Compound, System, Theory, Remark, Result
In2O3 (Ia-3) with Hf on 3.12% of the In sites (9.5×10²⁰ cm⁻³), "periodic array of neutral dopants, site beside 6 O, at the undoped r2SCAN lattice, a competing form, moved to the site beside 6 O, site symmetry -3", r²SCAN, not checked against measurements, energy relative to the preferred form with site symmetry 2 0.15 eV; mean nearest-neighbor distance of Hf 2.092 Å; displacement of Hf from the lattice site 0.00 Å
In2O3 (Ia-3) with La on 3.12% of the In sites (9.5×10²⁰ cm⁻³), "periodic array of neutral dopants, site beside 6 O, at the undoped r2SCAN lattice, a competing form, moved to the site beside 6 O, site symmetry -3", r²SCAN, not checked against measurements, energy relative to the preferred form with site symmetry 2 0.02 eV; mean nearest-neighbor distance of La 2.376 Å; displacement of La from the lattice site 0.00 Å
cubic In₂O₃ (space group Ia-3) in which Sc replaces 3.12% of the In atoms (9.5×10²⁰ cm⁻³), "periodic array of neutral dopants, site beside 6 O, at the undoped r2SCAN lattice, a competing form, moved to the site beside 6 O, site symmetry -3", r²SCAN, not checked against measurements, energy relative to the preferred form with site symmetry 2 0.05 eV; mean nearest-neighbor distance of Sc 2.143 Å; displacement of Sc from the lattice site 0.00 Å